Computed values

Q: What does transition-state theory on r2SCAN+rVV10 (no better than guessing on published processes) give for the initial uptake of bis(cyclopentadienyl)cobalt after the inhibitor aniline (100 Pa; a layer with a one-molecule gap in each cell wherever it stays) on clean Cu(111) vs. SiOCH modelled as methylated a-SiO2 with 2.8 Si-CH3/nm² and 1.4 OH/nm² (precursor at 10 Pa) (remark: this method missed its lab check on sticking probabilities; first steps on ideal surfaces, not a film's selectivity; one patch of a glass that a learned potential made; the slab may have a lower form; this approach missed its lab check on selectivity; uptake on Cu(111) is rough; uptake on SiOCH is rough)?
A: The log10 uptake rate on Cu(111) minus log10 uptake rate on SiOCH at 150 °C is -21.4, the log10 uptake rate on Cu(111) minus log10 uptake rate on SiOCH at 250 °C is -17.5 and the log10 uptake rate on Cu(111) minus log10 uptake rate on SiOCH at 350 °C is 4.8.